{"formula": "rubidium palladium fluoride (Rb2PdF5)", "sg": "P4/mmm", "xc": "HSE06", "ΔEf [eV/atom]": -2.20}
{"formula": "FePb2", "sg": "Fmmm", "xc": "HSE06", "ΔEf [eV/atom]": 0.22}
{"formula": "cadmium aluminum selenide (CdAl2Se4)", "sg": "I-42m", "xc": "LDA", "ΔEf [eV/atom]": -0.79}
{"formula": "Na2La4Ta2S11O", "sg": "P1", "xc": "AM05", "remark": "doubtful: it includes the strain energy of another functional's geometry", "ΔEf [eV/atom]": -1.74}
{"formula": "intermetallic Na5Sn2", "sg": "R-3m", "xc": "PBEsol", "ΔEf [eV/atom]": -0.19}
{"formula": "Hf3ZrV2N6", "sg": "P-6m2", "xc": "MS-PBEl", "ΔEf [eV/atom]": -1.30}
{"formula": "intermetallic NiPdAgIn", "sg": "Pmmm", "xc": "r²SCAN", "ΔEf [eV/atom]": -0.17}
{"formula": "silver sodium tin bromide (AgNaSn2Br6)", "sg": "R3", "xc": "r²SCAN", "ΔEf [eV/atom]": -1.04}
{"formula": "Cu5Mg", "sg": "R32", "xc": "SOGGA", "ΔEf [eV/atom]": 0.00}
{"formula": "intermetallic ZrAuInSn", "sg": "Pmmm", "xc": "r²SCAN", "ΔEf [eV/atom]": -0.40}
{"formula": "hafnium vanadium niobium nitride (Hf2VNbN4)", "sg": "P3m1", "xc": "HSE06", "remark": "doubtful: it includes the strain energy of another functional's geometry", "ΔEf [eV/atom]": -1.36}
{"formula": "SrSF6", "sg": "C2/m", "xc": "HSE06", "ΔEf [eV/atom]": -2.29}
{"formula": "ordered Na0.5Li0.5GaTe2", "sg": "I-4", "xc": "mBEEF", "ΔEf [eV/atom]": -0.71}
{"formula": "BrCa4HN2", "sg": "R-3m", "xc": "r2SCAN+SOC", "ΔEf [eV/atom]": -1.31}
{"formula": "ordered Zr4Hf0.5Ti0.5Ga", "sg": "I4/mmm", "xc": "HSE06", "ΔEf [eV/atom]": -0.13}
{"formula": "NaAlS2", "sg": "C2", "xc": "PET-OMat-S (machine-learned potential)", "ΔEf [eV/atom]": -1.20}
{"formula": "CdZn3Te3S", "sg": "Amm2", "xc": "r²SCAN", "ΔEf [eV/atom]": -0.63}
{"formula": "ZrGeS3Te", "sg": "P3m1", "xc": "r2SCAN+rVV10", "ΔEf [eV/atom]": -0.85}
{"formula": "ordered Cd0.5Zn0.5Te", "sg": "P-4m2", "xc": "PBEsol", "ΔEf [eV/atom]": -0.38}
{"formula": "Sr2MgP2", "sg": "Cmc21", "xc": "LDA", "remark": "doubtful: it includes the strain energy of another functional's geometry", "ΔEf [eV/atom]": -1.09}
{"formula": "HgGa2Se2", "sg": "R-3m", "xc": "mBEEF", "ΔEf [eV/atom]": -0.48}
{"formula": "CdGe2O6Sn", "sg": "R3", "xc": "rVV10", "remark": "doubtful: it relaxed to a cell whose proportions differ from the given one's by over 8%", "ΔEf [eV/atom]": -1.52}
{"formula": "ordered W0.5Mo0.5S0.5Se1.5", "sg": "Pmn2_1", "xc": "r2SCAN+rVV10", "ΔEf [eV/atom]": -0.77}
{"formula": "lithium barium silver antimonide (LiBa2AgSb2)", "sg": "P-6m2", "xc": "PBEsol", "ΔEf [eV/atom]": -0.88}
{"formula": "Al4HfTiO10", "sg": "Amm2", "xc": "MACE-MPA-0 (machine-learned potential)", "ΔEf [eV/atom]": -3.25}
{"formula": "yttrium osmium germanide (YOsGe3)", "sg": "I4mm", "xc": "r²SCAN", "ΔEf [eV/atom]": -0.45}
{"formula": "calcium rhodium indium germanide (CaRh3InGe)", "sg": "P-6m2", "xc": "PBEsol", "ΔEf [eV/atom]": -0.50}
{"formula": "AsCuPtS2", "sg": "Cmc2_1", "xc": "r²SCAN", "remark": "doubtful: it includes the strain energy of another functional's geometry", "ΔEf [eV/atom]": -0.49}
{"formula": "lanthanum cobalt iridium germanide (La4Co3IrGe4)", "sg": "I-42m", "xc": "PBEsol", "ΔEf [eV/atom]": -0.68}
{"formula": "ordered Mg0.25Cd0.5Hg0.25S", "sg": "Pm", "xc": "PET-MAD-S 1.6 (machine-learned potential)", "ΔEf [eV/atom]": -0.89}
{"formula": "platinum silicide (Pt3Si2)", "sg": "Cmcm", "xc": "r2SCAN-L", "remark": "doubtful: it includes the strain energy of another functional's geometry", "ΔEf [eV/atom]": -0.54}
{"formula": "In2SSeTe", "sg": "Cc", "xc": "PBEsol", "ΔEf [eV/atom]": -0.40}